{"compound": "Hf₅Si₄", "space_group": "P4₁2₁2", "system": "Zr_Hf (6-fold site), 1/20 substitution", "method": "r2SCAN+SOC", "remark": "doubtful: it includes the strain energy of another functional's geometry", "energy of substitution [eV]": -0.08}
{"compound": "NbNi₅", "space_group": "F4̄3m", "system": "vanadium substituting for Nb, 1/4 substitution", "method": "HSE06", "energy of substitution [eV]": 1.43}
{"compound": "CoGaSn", "space_group": "F4̄3m", "system": "Pb_Ga, 1/8 substitution", "method": "HSE06", "energy of substitution [eV]": 1.20}
{"compound": "D03 Fe3Ga", "space_group": "Fm-3m", "system": "As substituting for Fe (next to 4 Fe and 4 Ga), 1 in 24", "method": "optPBE-vdW", "remark": "doubtful: it includes the strain energy of another functional's geometry", "energy of substitution [eV]": 1.15}
{"compound": "AuZn₄Ga", "space_group": "P4/mmm", "system": "Si_Ga, 1/4 substitution", "method": "GGA-PBEsol", "remark": "doubtful", "energy of substitution [eV]": 0.49}
{"compound": "Zr₃Ga₅", "space_group": "Cmcm", "system": "Hg_Ga (site 1 of 3), 1/20 substitution", "method": "SOGGA", "remark": "doubtful: it includes the strain energy of another functional's geometry", "energy of substitution [eV]": 0.92}
{"compound": "CuBiSe₂", "space_group": "Pnma", "system": "Te_Se (4-fold site), 1/16 substitution", "method": "HSE06", "remark": "doubtful: it includes the strain energy of another functional's geometry", "energy of substitution [eV]": 0.34}
{"compound": "Rh₂NiAl", "space_group": "Fm3̄m", "system": "Pt_Ni, 1/8 substitution", "method": "PET-OMat-S (machine-learned potential)", "energy of substitution [eV]": 0.54}
{"compound": "Nb₃Si₂", "space_group": "P4/mbm", "system": "Cd_Si, 1/12 substitution", "method": "WC", "remark": "doubtful: it includes the strain energy of another functional's geometry", "energy of substitution [eV]": 2.52}
{"compound": "NbTe₄", "space_group": "C2/c", "system": "Hf_Nb, 1/6 substitution", "method": "mBEEF", "remark": "doubtful: it includes the strain energy of another functional's geometry", "energy of substitution [eV]": -1.19}
{"compound": "BaAg₂Bi₂", "space_group": "Cmme", "system": "In_Bi (5-fold site), 1/12 substitution", "method": "vdW-DF-C09", "remark": "doubtful: it includes the strain energy of another functional's geometry", "energy of substitution [eV]": 0.40}
{"compound": "Y3IrPdAgIn3", "space_group": "P3", "system": "Mg substituting for In, 1 in 9", "method": "HSE06", "energy of substitution [eV]": 0.57}
{"compound": "Ag₅Cu", "space_group": "P3̄m1", "system": "Li_Cu, 1/4 substitution", "method": "rev-vdW-DF2", "remark": "doubtful: it includes the strain energy of another functional's geometry", "energy of substitution [eV]": -0.73}
{"compound": "L12-ordered Au₃Cu", "system": "Ta_Cu, 1/8 substitution", "method": "r2SCAN+SOC", "remark": "doubtful: it includes the strain energy of another functional's geometry", "energy of substitution [eV]": 0.79}
{"compound": "NbW₃CN₃", "space_group": "Cm", "system": "Bi_W (next to 1 C and 5 N), 1/9 substitution", "method": "r²SCAN", "energy of substitution [eV]": 5.10}
{"compound": "InAl3AsSb3", "space_group": "P1", "system": "Se substituting for As, 1 in 4", "method": "HSE06", "remark": "doubtful", "energy of substitution [eV]": 0.60}
{"compound": "Nb₂GaC MAX phase", "space_group": "P6₃/mmc", "system": "Zr_Nb, 1/16 substitution", "method": "r²SCAN", "energy of substitution [eV]": -0.47}
{"compound": "Mg₃Nb₆O₁₁", "space_group": "P3̄m1", "system": "Ti_Nb, 1/12 substitution", "method": "HSE06", "remark": "doubtful: it includes the strain energy of another functional's geometry", "energy of substitution [eV]": -0.37}
{"compound": "Ba2CaB2S6", "space_group": "C2/m", "system": "P substituting for S (site 1 of 2), 1 in 18", "method": "HSE06", "remark": "doubtful: it includes the strain energy of another functional's geometry", "energy of substitution [eV]": 2.53}
{"compound": "Zr₃InC", "space_group": "Cmcm", "system": "Sn_In, 1/6 substitution", "method": "HSE06", "energy of substitution [eV]": -0.71}
{"compound": "TiVMo₂N₄", "space_group": "P3m1", "system": "Mn_V, 1/4 substitution", "method": "HSE06", "remark": "doubtful: it includes the strain energy of another functional's geometry", "energy of substitution [eV]": 2.42}
{"compound": "Cd₃Zn₃S₅Se", "space_group": "P1", "system": "Al_Zn (site 1 of 3), 1/6 substitution", "method": "PET-OMat-S (machine-learned potential)", "energy of substitution [eV]": 0.21}
{"compound": "scheelite-type YVO4", "space_group": "I41/a", "system": "Bi substituting for Y, 1 in 4", "method": "r²SCAN", "energy of substitution [eV]": 7.03}
{"compound": "Mn₂CoGe", "space_group": "F4̄3m", "system": "Pd_Co, 1/8 substitution", "method": "r2SCAN+rVV10", "remark": "doubtful: it includes the strain energy of another functional's geometry", "energy of substitution [eV]": -0.13}